Computed values

r²SCAN run on V_O + 2F defect close to the orthorhombic Hf0.5Zr0.5O2(100)/amorphous SiO2 interface, at a depth of 0.3 Å in orthorhombic Hf0.5Zr0.5O2, measured from interface 1 (remark: one site in one model; the defect moves or rebonds away from this site; not checked against measurements) finished: binding energy (positive if bound) relative to 2 separate atoms of interstitial F 5.9 Å into the amorphous SiO2 (Fermi level at the VBM of orthorhombic Hf0.5Zr0.5O2) = 5.08 eV
GGA-PBEsol run on Ir (Fm-3m), Ag impurity on the (111) surface, Ag dopant occupying a step-edge Ir lattice site, one dopant per 8.1 Å step length, non-reconstructed (332) vicinal slab, 12.5 Å terraces, close-packed B-step with a triangular microfacet finished: height relative to the unrelaxed step edge = 0.14 Å, lateral distance from the unrelaxed step edge (positive towards the lower terrace) = 0.02 Å, d_min(Ag-Ir) = 2.80 Å
rev-vdW-DF2 run on C (P63/mmc), graphitic structure, in shear on (10-10) along [-12-10], other stresses relaxed (remark: not checked against measurements; in r2SCAN+rVV10 an instability sets in before the peak) finished: engineering shear strain at peak shear stress = 31.5 %
HSE06+rVV10 on r2SCAN+rVV10 geometries run on one Y atom on free-standing monolayer 1T-PtSe2 with two Se vacancies, one in each face and as close as they can be (remark: the same calculation in r2SCAN+rVV10 missed its lab check; a lower state that displaces an atom of the sheet isn't counted) finished: E_sheet + E_free atom − E_sheet+atom at the most stable site = 7.49 eV, energy at the most stable site relative to an adatom on the pristine sheet = -2.74 eV
HSE run on β-SiC, defect pair of silicon-site aluminum and a carbon-on-silicon antisite defect, 3C polytype, charge 0, spin 1/2, about Cs symmetry, nucleus: C with 4 C at 1.59 to 1.69 Å, part of the defect, 1.59 Å from the atom with the most spin finished: ¹³C hyperfine A-tensor eigenvalue closest to zero = -15.9 MHz, intermediate-magnitude principal value of the ¹³C hyperfine tensor = -19.3 MHz, principal ¹³C hyperfine coupling constant of largest magnitude = -20.2 MHz, part of the ¹³C hyperfine constant a_iso due to core-electron spin polarization = 0.91 MHz
HSE06//r2SCAN+rVV10 run on hydroxylated α-Al2O3(1-102), with 4.1 terminal OH and 4.1 bridging OH per nm², after adsorbing 4.9 HF per nm², removal of one surface atom as H2O(g), 1.22 nm² cell (remark: not checked against measurements; an upper bound; the starting surface has a lower form) finished: minimum removal energy over the sites sampled, any ligands coming from the surface = 0.55 eV
ωB97M-V/C-PCM//B3LYP-D4 run on H3PO4 attack on a Si(OH)3-OSi(OH)2F cluster representing SiO2 with Si–O bond rupture in aqueous medium, 3 added explicit waters, c(etchant) = 1 mol/L, associative path instead of the lowest path located (remark: this method missed its lab check) finished: free energy of activation ΔG_act (25 °C, max. rise from reactants or any prior minimum) = 88.4 kJ/mol
GGA-PBEsol run on RP-phase Sr5Ti4O13 co-doped with 1 Al and 1 Nb at the Ti site per 2 f.u., lowest-energy arrangement found, stress-free, space group C2, axes of the ideal Ruddlesden-Popper cell with a ≤ b (remark: the same calculation in PBEsol on the r2SCAN+rVV10 structure missed its lab check) finished: electronic dielectric constant along a = 5.50, ε^∞_bb = 5.50, high-frequency dielectric constant along c = 5.27
r2SCAN on r2SCAN+rVV10 geometries run on pristine molybdenum (110) substrate, intact adsorbed SiH3Cl, θ = 0.89 nm⁻² (remark: at best metastable, as a reacted form is lower) finished: Φ_(surface+adsorbate) = 4.80 eV
rev-vdW-DF2 on r2SCAN+rVV10 geometries run on SiO2 glass of ordinary density modelled by the bond-switching method, one HCl molecule, guest in the most stable position of one cell, its centre 3.1 Å from the nearest atom of the empty glass, nearest guest–host pair H–O at 1.89 Å (remark: not checked against measurements; the glass is a bond-switching model) finished: incorporation energy relative to the isolated gas species (negative if bound) = -0.36 eV
r2SCAN+rVV10 run on adsorbate-free TiN(100), reaction AlMe2Cl → AlMeCl* + Me* (dissociative adsorption), surface cell area 1.16 nm² (remark: its electronic state is in doubt) finished: ZPE correction to the activation barrier, relative to the adsorbed state = -0.04 eV, zero-point vibrational energy (ZPVE) correction to the TS energy, relative to the separated reactants = 0.02 eV, zero-point energy correction to the adsorption energy before reaction = 0.07 eV, zero-point vibrational energy (ZPVE) correction to the reaction energy of the product relative to the separated reactants = 0.03 eV
r²SCAN run on 4H-SiC:Ti (P63mc, [Ti] = 3.0×10²¹ cm⁻³, 6.25% of C sites), neutral impurity under periodic boundary conditions, cubic-like (k) site surrounded by 4 Si, site-symmetry group m (C_s), cell held at the undoped r2SCAN lattice, without spin-orbit coupling (remark: not checked against measurements; the structure may be peculiar to so small a cell) finished: calculated mean energy of the lowest impurity band in the gap above the valence band edge = 0.85 eV, calculated E_IB,bottom − E_V for the lowest impurity band in the gap = 0.44 eV, calculated lowest gap impurity band, upper edge above the VBM = 1.15 eV, occupation of the lowest dopant-induced band in the gap = 100 %, Ti weight of the lowest impurity band in the band gap = 36 %, share on Ti's neighbours of the lowest impurity band in the gap = 33 %
r2SCAN with HSE06 band edges run on zincblende BP (F-43m), interstitial palladium, under the most favourable growth conditions for the dopant, Δμ_Pd = -0.45 eV relative to the elemental phase (remark: a lower state may be missing; the defect may not keep this charge in a larger cell; an unsure finite-size correction; not checked against measurements) finished: ΔE_f(q = +2) with the Fermi energy at the VBM = 5.85 eV
RPBE on r2SCAN geometries run on Si2N2O, lattice O atom given an initial recoil energy, sinoite, lattice axes ordered c < b < a, site with 2 bonds to Si, 200-atom cell, 0 K, primary knock-on directed roughly 3° off [010], 74° from the nearest bond direction, line passing 1.6 Å from the Si atom 0.4 Å ahead, single MD trajectory, recoil energy 18.8 eV (remark: not checked against measurements) finished: stored defect energy after relaxation = 7.69 eV
r2SCAN+rVV10 run on Pca2_1 HfO2 (010) slab in vacuum (6 cation layers), 2×1 surface cell, polar axis c, bare, 2 La on the Hf sublattice and 1 O vacancy per 53 Å² cell, defects in the middle layers (remark: not checked against measurements; includes the doped film's leaving its phase; the k-mesh can miss a band edge) finished: IE on the side of the slab with the higher vacuum level before doping = 6.46 eV, ionisation potential at the surface with the lower vacuum level before doping = 8.16 eV, electron affinity at the face with the higher pre-doping vacuum level = 3.66 eV, χ at the face whose vacuum level was lower before doping = 5.36 eV, calculated energy gap (counting any surface states) = 2.80 eV
harmonic transition-state theory on optB88-vdW//rev-vdW-DF2 run on cleavage of AlH(CH3)2* into Al(CH3)2* + H* on a RuAl(100) slab terminated by Al and pre-covered by 6.5 CH3 per nm², 1.07 nm² surface supercell (remark: the same calculation in rev-vdW-DF2 missed its lab check on clean surfaces' barriers; the barrier may be too high, as the path starts above the reactants' lowest state; the layer rearranges into a higher form than its reference, and a lower one may exist) finished: log₁₀ of the forward rate constant k_f (s⁻¹) at 200 °C = -2.5, log₁₀ of the forward rate constant k_f (s⁻¹) at 300 °C = 0.3, log₁₀ of the forward rate constant k_f (s⁻¹) at 400 °C = 2.3, decadic logarithm of the reactive sticking coefficient at 300 °C in the absence of blocking by the layer = -9.8
r2SCAN ΔSCF on r2SCAN+rVV10 geometries run on pristine (-111) facet of m-ZrO2, W atom (bonded to 6 C) of intact adsorbed W(CO)6, θ = 0.75 nm⁻² (remark: its lab check passed, but had no case like this; its calibration, in a metal, may not carry over; less sure for a transition metal in a compound) finished: binding energy E_b of the tungsten 4f7/2 level with respect to the vacuum level of the surface without adsorbates (calibrated to one measured line) = 36.38 eV
r2SCAN+rVV10 run on (001)-oriented polar orthorhombic Hf0.5Zr0.5O2 (space group Pca2_1) between short-circuited titanium-terminated TiN(111) electrodes, 8 cation planes thick, ordered alloy, rock-salt TiN strained to fit the film, abrupt single-domain model, polarization counted from cubic fluorite, with Nb in place of the metal of the electrode's first plane at its top interface, polarized away from the top interface, at the interface that the polarization points away from (remark: not checked against measurements; the film became distorted at an interface) finished: number of contacts from film O to electrode Nb, normalized by interface area = 22.7 per nm², minimum distance between O in the film and Nb in the electrode = 2.09 Å, mean interfacial bond length between film O and electrode Nb = 2.20 Å, number of contacts from film Zr to electrode Nb, normalized by interface area = 12.6 per nm², minimum distance between Zr in the film and Nb in the electrode = 2.97 Å, mean interfacial bond length between film Zr and electrode Nb = 3.44 Å
harmonic transition-state theory on rev-vdW-DF2 run on cleavage of one H atom from adsorbed SiH2Cl to form SiHCl* and H* on the Sc/Si termination of ScSi(010) (axes chosen so that c < a < b) (remark: this method missed its lab check on barriers; a pose with a barely broken bond is lower; the barrier may be far too high, as the top wasn't joined to the reactant; no saddle, as the path falls straight to the products) finished: log10 of the site-normalized backward rate constant in s⁻¹ at unit coverages, 300 °C = 9.9
HSE06 ΔSCF on r2SCAN geometries run on non-crystalline In–Ga–Zn oxide with [In]:[Ga]:[Zn] = 2:1:1, nearest metal to an H on metal at an O vacancy holding one H (charge -1; with two electrons trapped on metals) (remark: not checked against measurements; a learned potential made the glass; most sites may ionize in a larger cell; some sites aren't minima in HSE06; some sites include a lasting rearrangement of the glass; most sites are probably less stable than at charge +1) finished: intersite spread in the chemical shift of the Ga 2p photoelectron binding energy (1σ, restricted to the 10 sites where that atom is Ga) = 0.37 eV
transition-state theory with Eckart tunneling on r2SCAN-D4//ωB97X-D3(BJ) run on the gas-phase oxidative addition Ir(acac)(CO)2 + HBr → IrH(acac)Br(CO)2, acac: acetylacetonate (remark: the same calculation in ωB97M-V missed its lab check on rates; may be far slower at low pressure) finished: decadic logarithm of the reaction rate constant in cm³ per molecule per second at 100 °C in the high-pressure limit = -17.5, decadic logarithm of the reaction rate constant in cm³ per molecule per second at 200 °C in the high-pressure limit = -16.6, decadic logarithm of the reaction rate constant in cm³ per molecule per second at 300 °C in the high-pressure limit = -16.0, decadic logarithm of the reaction rate constant in cm³ per molecule per second at 400 °C in the high-pressure limit = -15.6
r2SCAN+rVV10 run on unpassivated clean AlSb(110) surface, neutral N atom on Sb's site, surface cell area 1.61 nm² finished: Bader charge of N in the top atomic layer = -2.42 e, Bader charge of the N atom in the second atomic layer = -2.52 e, q_Bader(N), third atomic layer = -2.48 e, net Bader charge of the nitrogen atom in the fourth atomic layer = -2.48 e, Bader charge of the N atom in the sixth atomic layer = -2.47 e
r2SCAN molecular dynamics run on (10-10) surface of β-phase Si3N4, originally clean, then O-substituted (2 N replaced by 3 O, 3.0 per nm²), recoil ejection of Si from the surface, out-of-plane outward kick to Si, recoil energy 22.08 eV, surface bonds 1 Si-N and 3 Si-O, 1.04 Å below the highest atom, 1.32 nm² cell, T 0 K, one MD run finished: outward z-displacement of Si at time 4.48 fs = 0.54 Å, outward z-displacement of Si at time 9.55 fs = 1.07 Å, outward z-displacement of Si at time 14.19 fs = 1.52 Å, outward z-displacement of Si at time 20.14 fs = 2.05 Å, outward z-displacement of Si at time 26.73 fs = 2.58 Å, outward z-displacement of Si at time 33.18 fs = 3.02 Å
harmonic transition-state theory on optB88-vdW//rev-vdW-DF2 run on reaction Ti(N(CH3)2)3(Cp)* → Ti(CH3NCH2)(N(CH3)2)2(Cp)* + H* on Si-terminated C54-TiSi2(111) precovered with 2.8 (Cp) per nm², 1.82 nm² surface supercell (remark: the same calculation in rev-vdW-DF2 missed its lab check on clean surfaces' barriers; may be too fast, as any rise to the separated fragments isn't counted) finished: log₁₀ of the forward rate constant k_f (s⁻¹) at 200 °C = 2.5, log₁₀ of the forward rate constant k_f (s⁻¹) at 300 °C = 4.1, log₁₀ of the forward rate constant k_f (s⁻¹) at 400 °C = 5.2, decadic logarithm of the reactive sticking coefficient at 300 °C in the absence of blocking by the layer = -6.1